HSE06 hybrid DFT run on Sc5As4Se (space group Immm), neutral Sc vacancy (site 2 of 3), 30-atom cell finished: DOS near E_F (about ±0.4 eV) = 0.080 states/eV per atom
DFT-LDA run on CsCl-type RuAl finished: DOS near E_F (about ±0.4 eV) = 0.762 states/eV per atom